First-principles data

CuCeSb2(1 0 0) surface (P4/nmm), d_slab = 4.3 Å; DFT (PBEsol); surface energy 0.9 J/m2
chalcopyrite InCuSe2(1 1 0) surface (I-42d), d_slab = 4.2 Å; PET-OMat-S (machine-learned potential); surface energy 0.3 J/m2
anatase HfO2(0 0 1) surface (I4_1/amd), d_slab = 7.9 Å; PW91 (remark: doubtful: it includes the strain energy of another functional's geometry); surface energy 1.3 J/m2
ferroelectric orthorhombic ZrO2(1 0 0) surface, d_slab = 10.5 Å; DFT (PBEsol); surface energy 1.4 J/m2; vs experiment: ZrO2 (monoclinic, P21/c): mean surface energy = 2.9 J/m² (surface enthalpy, hydrated surface, averaged over facets, calorimetry on nanoparticles)
CuPt-ordered In0.5Ga0.5P(11-20) surface, d_slab = 6.0 Å; PET-OMat-S (machine-learned potential); surface energy 0.6 J/m2
zinc-blende BP (F-43m), (110) surface, 9.6 Å film; r2SCAN meta-GGA (remark: doubtful: it includes the strain energy of another functional's geometry); surface energy 2.1 J/m2
monoclinic Ga2Se3(0 1 0) surface, d_slab = 17.5 Å; PET-OMAD-S (machine-learned potential); surface energy 0.4 J/m2
β-Co(0 0 1) surface, d_slab = 15.7 Å; MACE-MPA-0 (machine-learned potential); surface energy 2.6 J/m2; vs experiment: Co (Fm-3m): mean surface energy = 1.95 J/m² (solid at melting point)
Cu2Ni(0 0 1) surface (I4/mmm), d_slab = 15.8 Å; PW91; surface energy 1.8 J/m2
GaIn2As3(1 0 0) surface (I-4m2), d_slab = 6.3 Å; DFT-LDA (remark: doubtful: it includes the strain energy of another functional's geometry); surface energy 0.7 J/m2
fluorite-type NiSi2(1 1 1) surface, d_slab = 12.4 Å; DFT-LDA (remark: doubtful: it includes the strain energy of another functional's geometry); surface energy 1.3 J/m2
C40 TaSi2(0001) surface (P6_222), d_slab = 6.6 Å; DFT (PBE) (remark: doubtful: it includes the strain energy of another functional's geometry); surface energy 2.4 J/m2